Simulation summary

According to SevenNet-l3i5 (machine-learned potential), Pb3 S4 Sn1 (space group C2/m) (-1.5% biaxial strain in the (001) plane) has a cell volume per atom of 26.1 Å3/atom.
At the PBEsol level, As1 Cs1 Zn1 (space group P-6m2) shows a Debye temperature ΘD from the average sound velocity of 220.3 K.